DFT results

HSE06 run on Cr2Co (I4/mmm), neutral Cr-on-Co antisite, 27-atom cell finished: density of states within about 0.4 eV of the Fermi level = 0.504 states/eV per atom
r2SCAN run on rhombohedral Y₂Fe₃Al (R3̄m, rhombohedral), neutral yttrium vacancy defect (VY), 24-atom cell finished: density of states within about 0.4 eV of the Fermi level = 0.897 states/eV per atom, spin polarisation near the Fermi level = -40.33 %, largest spin moment on one atom = 2.694 μB